Calculated properties

α-AlF3(11-20), ligand transfer F* + Hhfac → hfac* + HF, which hands hfac to a top Al atom (originally bonded to 5 F), 1.39 nm² cell / ωB97M-V//r2SCAN+rVV10 (remark: not checked against measurements) / adsorption energy before reaction (negative if bound) -1.86 eV / reaction energy (from the separated reactants to the separated products) -1.32 eV / reaction energy (from the separated reactants to the adsorbed products, before desorption) -0.86 eV
a-InZnO (In:Zn = 2:1), O atom (neighbours In at 2.07 Å (which has 5 O), In at 2.13 Å (5 O), In at 2.17 Å (5 O), In at 2.42 Å (6 O); 3.99 Å from the defect) at an O vacancy (charge +2; the missing O was bonded to 2 In and 1 Zn; nearest metals Zn at 1.5 Å, In at 2.1 Å, Zn at 2.7 Å, In at 2.9 Å and Zn at 3.1 Å), convolved with a 1 eV broadening function, energies calibrated on the observed peak of ZnO / LAK with a full core hole on r2SCAN geometries (remark: not checked against measurements; a learned potential made the glass) / peak cross-section of the O K-edge absorption (1st of 3 peaks) 0.79 Mb / peak cross-section of the O K-edge absorption (2nd of 3 peaks) 0.99 Mb / peak cross-section of the O K-edge absorption (3rd of 3 peaks) 0.35 Mb
iridium (Ir) (space group Fm$\bar{3}$m, #225), free-standing 5.12 nm thick (111) film, 23-atomic-layer-thick film / RPBE on rescaled r2SCAN geometries (remark: not checked against measurements) / excess energy over the bulk crystal (0 K) 0.074 eV/atom / excess energy per nominal surface area (0 K) 2.08 J/m²
amorphous Ta$_{2}$O$_{5}$ with a surface OH density of 4.7 nm⁻², Ta atom (in C8H24N4Ta; bonded to 4 N, and to 2 O of the surface) of the adsorbed product of the step O-H* + Ta(NMe2)5 → O-Ta(NMe2)4* + HNMe2, areal coverage of 0.79 per square nanometer / HSE06 ΔSCF on r2SCAN+rVV10 geometries (remark: its lab check passed, but had no case like this; one small patch, and a learned potential made the glass; the surface is metastable, as it has a lower form; the product may have lower forms; less sure for a transition metal in a compound) / core-level Ta 4f7/2 binding-energy shift (relative to the substrate's own line) -1.81 eV
Co substituting for Ru at the Σ7 (321)[-111] symmetric tilt grain boundary in CsCl-type RuAl, substituting for Ru 1.2 Å from the boundary plane, one solute atom per 1.00 nm² / r²SCAN (remark: not checked against measurements) / segregation energy from a substitutional site in bulk RuAl (negative if bound) -0.06 eV
a-InGaZnO (In:Ga:Zn = 3:2:1), O atom (bonded to 2 In, 1 Ga and 1 Zn; 3.18 Å from the defect) at an O vacancy with one H 6.8 Å away (charge +1; as H on metal; the missing O was bonded to 2 In, 1 Ga and 1 Zn; the metals nearest to the vacant site are Zn at 1.9 Å, In at 1.9 Å, Ga at 2.3 Å, In at 2.5 Å and In at 3.4 Å) / r²SCAN (remark: not checked against measurements; a learned potential made the glass; includes a lasting rearrangement of the glass; without the cell's charged background, about 0.2 eV higher per unit of positive charge; with the core hole its sign may differ) / initial-state O 1s binding-energy shift (relative to its element's mean in the defect-free film) -0.03 eV / initial-state O 1s binding-energy shift (relative to the same atom without the defect) -0.02 eV
Sn on Ga's site near the interface of amorphous Al2O3 on amorphous InGa3Zn2O8, 6.3 Å into the amorphous InGa3Zn2O8 from interface 1, at a site bonded to 4 O / HSE06 (remark: one site in one model; shallow levels aren't counted) / stable charge across the gap of amorphous InGa3Zn2O8 1 e
Al3Zr (space group I4/mmm), free-standing 0.62 nm diameter [100] nanowire, D023 structure, 7 atoms per repeat, as Al5Zr2 / RPBE on rescaled r2SCAN geometries / density of states at the Fermi level 0.693 states/(eV atom)